{"compound": "gaseous CuF2⁺", "system": "triplet, cation of: copper difluoride", "method": "ωB97X-D3(BJ)", "remark": "a ground state's spin is unsure", "Hirshfeld charge on the Cu atom [e]": 1.15, "least positive Hirshfeld charge on one F atom [e]": -0.18, "most positive Hirshfeld charge on one F atom [e]": 0.03, "Hirshfeld spin population on the Cu atom": 0.96, "lowest Hirshfeld spin population on one F atom": 0.36, "highest Hirshfeld spin population on one F atom": 0.69}
{"compound": "gaseous Cu(OH)(dmap)⁺", "system": "triplet, cation of: (1-dimethylamino-2-propoxo)(hydroxo)copper", "method": "ωB97X-D3(BJ)", "remark": "a ground state's spin is unsure; the ion is at best metastable", "Hirshfeld charge on the Cu atom [e]": 0.65, "Hirshfeld charge on the hydroxo ligand [e]": -0.22, "Hirshfeld charge on the 1-dimethylamino-2-propoxo ligand [e]": 0.57, "Hirshfeld spin population on the Cu atom": 0.61, "Hirshfeld spin population on the hydroxo ligand": 0.31, "Hirshfeld spin population on the 1-dimethylamino-2-propoxo ligand": 1.08}
{"compound": "gaseous CuHCl⁺", "system": "singlet, rearranged, cation of: chlorohydridocopper", "method": "ωB97X-D3(BJ)", "Hirshfeld charge on the Cu atom [e]": 0.70, "Hirshfeld charge on the H atom [e]": 0.20, "Hirshfeld charge on the Cl atom [e]": 0.10}
{"compound": "gaseous CuCl2⁻", "system": "singlet, anion of: copper dichloride", "method": "ωB97X-D3(BJ)", "Hirshfeld charge on the Cu atom [e]": 0.11, "Hirshfeld charge on each Cl atom [e]": -0.56}
{"compound": "gaseous CuCl(py)⁻", "system": "doublet, anion of: chloro(pyridine)copper", "method": "ωB97X-D3(BJ)", "Hirshfeld charge on the Cu atom [e]": 0.22, "Hirshfeld charge on the Cl atom [e]": -0.55, "Hirshfeld charge on the pyridine ligand [e]": -0.67, "Hirshfeld spin population on the Cu atom": 0.03, "Hirshfeld spin population on the Cl atom": 0.00, "Hirshfeld spin population on the pyridine ligand": 0.97}
{"compound": "gaseous Cu(OH)(dmap)⁻", "system": "singlet, rearranged, anion of: (1-dimethylamino-2-propoxo)(hydroxo)copper", "method": "ωB97X-D3(BJ)", "Hirshfeld charge on the Cu atom [e]": 0.17}
{"compound": "gaseous CuH(dmap)⁺", "system": "singlet, rearranged, cation of: (1-dimethylamino-2-propoxo)hydridocopper", "method": "ωB97X-D3(BJ)", "Hirshfeld charge on the Cu atom [e]": 0.51}
{"compound": "gaseous CuH2", "system": "name: copper dihydride", "method": "ωB97X-D3(BJ)", "Hirshfeld charge on the Cu atom [e]": 0.32, "Hirshfeld charge on each H atom [e]": -0.16, "Hirshfeld spin population on the Cu atom": 0.54, "Hirshfeld spin population on each H atom": 0.23}
{"compound": "gaseous CuFCl⁺", "system": "triplet, cation of: chlorofluorocopper", "method": "ωB97X-D3(BJ)", "remark": "a ground state's spin is unsure", "Hirshfeld charge on the Cu atom [e]": 0.94, "Hirshfeld charge on the F atom [e]": -0.26, "Hirshfeld charge on the Cl atom [e]": 0.32, "Hirshfeld spin population on the Cu atom": 0.80, "Hirshfeld spin population on the F atom": 0.25, "Hirshfeld spin population on the Cl atom": 0.95}
{"compound": "gaseous Cu(thd)⁻", "system": "doublet, anion of: (2,2,6,6-tetramethyl-3,5-heptanedionato)copper", "method": "ωB97X-D3(BJ)", "Hirshfeld charge on the Cu atom [e]": -0.30, "Hirshfeld charge on the 2,2,6,6-tetramethyl-3,5-heptanedionato ligand [e]": -0.70, "Hirshfeld spin population on the Cu atom": 0.92, "Hirshfeld spin population on the 2,2,6,6-tetramethyl-3,5-heptanedionato ligand": 0.08}
{"compound": "gaseous Cu(dmap)2⁻", "system": "singlet, rearranged, anion of: bis(1-dimethylamino-2-propoxo)copper", "method": "ωB97X-D3(BJ)", "Hirshfeld charge on the Cu atom [e]": 0.26}
{"compound": "gaseous Cu(OH)2⁻", "system": "singlet, anion of: dihydroxocopper", "method": "ωB97X-D3(BJ)", "Hirshfeld charge on the Cu atom [e]": 0.08, "Hirshfeld charge on each hydroxo ligand [e]": -0.54}
{"compound": "gaseous CuCl(CNMe)⁺", "system": "doublet, cation of: chloro(methyl isocyanide)copper", "method": "ωB97X-D3(BJ)", "Hirshfeld charge on the Cu atom [e]": 0.65, "Hirshfeld charge on the Cl atom [e]": 0.01, "Hirshfeld charge on the methyl isocyanide ligand [e]": 0.34, "Hirshfeld spin population on the Cu atom": 0.42, "Hirshfeld spin population on the Cl atom": 0.57, "Hirshfeld spin population on the methyl isocyanide ligand": 0.02}
{"compound": "gaseous Cu(OMe)", "system": "name: methoxocopper", "method": "ωB97X-D3(BJ)", "Hirshfeld charge on the Cu atom [e]": 0.44, "Hirshfeld charge on the methoxo ligand [e]": -0.44}
{"compound": "gaseous CuI⁺", "system": "doublet, cation of: copper monoiodide", "method": "ωB97X-D3(BJ)", "Hirshfeld charge on the Cu atom [e]": 0.64, "Hirshfeld charge on the I atom [e]": 0.36, "Hirshfeld spin population on the Cu atom": 0.08, "Hirshfeld spin population on the I atom": 0.92}
{"compound": "gaseous CuF(dmap)⁺", "system": "triplet, cation of: (1-dimethylamino-2-propoxo)fluorocopper", "method": "ωB97X-D3(BJ)", "remark": "a ground state's spin is unsure; the ion is at best metastable", "Hirshfeld charge on the Cu atom [e]": 0.72, "Hirshfeld charge on the F atom [e]": -0.38, "Hirshfeld charge on the 1-dimethylamino-2-propoxo ligand [e]": 0.65, "Hirshfeld spin population on the Cu atom": 0.70, "Hirshfeld spin population on the F atom": 0.13, "Hirshfeld spin population on the 1-dimethylamino-2-propoxo ligand": 1.17}
{"compound": "gaseous Cu(CO)2", "system": "name: dicarbonylcopper", "method": "ωB97X-D3(BJ)", "Hirshfeld charge on the Cu atom [e]": 0.34, "Hirshfeld charge on each carbonyl ligand [e]": -0.17, "Hirshfeld spin population on the Cu atom": 0.21, "Hirshfeld spin population on each carbonyl ligand": 0.39}
{"compound": "gaseous CuS", "system": "name: copper monosulfide", "method": "ωB97X-D3(BJ)", "Hirshfeld charge on the Cu atom [e]": 0.36, "Hirshfeld charge on the S atom [e]": -0.36, "Hirshfeld spin population on the Cu atom": 0.09, "Hirshfeld spin population on the S atom": 0.91}
{"compound": "gaseous CuF(dmap)⁻", "system": "singlet, anion of: (1-dimethylamino-2-propoxo)fluorocopper", "method": "ωB97X-D3(BJ)", "Hirshfeld charge on the Cu atom [e]": 0.18, "Hirshfeld charge on the F atom [e]": -0.55, "Hirshfeld charge on the 1-dimethylamino-2-propoxo ligand [e]": -0.63}
{"compound": "gaseous CuCp(C2Me2)⁻", "system": "doublet, anion of: (2-butyne)(cyclopentadienyl)copper", "method": "ωB97X-D3(BJ)", "remark": "the ion is at best metastable", "Hirshfeld charge on the Cu atom [e]": 0.32, "Hirshfeld charge on the cyclopentadienyl ligand [e]": -0.71, "Hirshfeld charge on the 2-butyne ligand [e]": -0.60, "Hirshfeld spin population on the Cu atom": 0.07, "Hirshfeld spin population on the cyclopentadienyl ligand": 0.02, "Hirshfeld spin population on the 2-butyne ligand": 0.9}
{"compound": "gaseous CuCl(thf)⁻", "system": "doublet, in loosely held pieces, anion of: chloro(tetrahydrofuran)copper", "method": "ωB97X-D3(BJ)", "Hirshfeld charge on the Cu atom [e]": -0.33, "Hirshfeld charge on the Cl atom [e]": -0.51, "Hirshfeld spin population on the Cu atom": 0.90, "Hirshfeld spin population on the Cl atom": 0.06}
{"compound": "gaseous CuF(NH2)⁺", "system": "triplet, cation of: amidofluorocopper", "method": "ωB97X-D3(BJ)", "remark": "a ground state's spin is unsure", "Hirshfeld charge on the Cu atom [e]": 0.97, "Hirshfeld charge on the F atom [e]": -0.31, "Hirshfeld charge on the amido ligand [e]": 0.33, "Hirshfeld spin population on the Cu atom": 0.86, "Hirshfeld spin population on the F atom": 0.18, "Hirshfeld spin population on the amido ligand": 0.95}
{"compound": "gaseous CuCp(C2H4)⁻", "system": "doublet, rearranged, anion of: (cyclopentadienyl)(ethylene)copper", "method": "ωB97X-D3(BJ)", "remark": "the ion is at best metastable", "Hirshfeld charge on the Cu atom [e]": 0.34, "Hirshfeld spin population on the Cu atom": 0.21}
{"compound": "gaseous CuHF", "system": "name: fluorohydridocopper", "method": "ωB97X-D3(BJ)", "Hirshfeld charge on the Cu atom [e]": 0.66, "Hirshfeld charge on the H atom [e]": -0.19, "Hirshfeld charge on the F atom [e]": -0.47, "Hirshfeld spin population on the Cu atom": 0.89, "Hirshfeld spin population on the H atom": 0.09, "Hirshfeld spin population on the F atom": 0.03}
{"compound": "gaseous CuCl(SMe2)⁺", "system": "doublet, cation of: chloro(dimethyl sulfide)copper", "method": "ωB97X-D3(BJ)", "Hirshfeld charge on the Cu atom [e]": 0.64, "Hirshfeld charge on the Cl atom [e]": -0.17, "Hirshfeld charge on the dimethyl sulfide ligand [e]": 0.53, "Hirshfeld spin population on the Cu atom": 0.47, "Hirshfeld spin population on the Cl atom": 0.32, "Hirshfeld spin population on the dimethyl sulfide ligand": 0.22}
{"compound": "gaseous CuHF⁺", "system": "singlet, rearranged, cation of: fluorohydridocopper", "method": "ωB97X-D3(BJ)", "Hirshfeld charge on the Cu atom [e]": 0.81, "Hirshfeld charge on the H atom [e]": 0.30, "Hirshfeld charge on the F atom [e]": -0.11}